DFT results

crystal  symmetry  system  functional  remark  E_vac − E_VBM [eV]
magnesium cadmium telluride MgCdTe2  R3m  (11-20)-oriented surface, 7.0 Å film  LAK  -  5.7
Lu2S3  R-3c  (0001) surface, 6.0 Å film  AM05  -  4.4
AlGa3N2P2  Cm  (010)-oriented surface, 5.3 Å film  HSE06@PBE  -  6.1
zinc tin sulfide ZnSnS2  R3m  sheet, 3 layers  rev-vdW-DF2  doubtful  5.7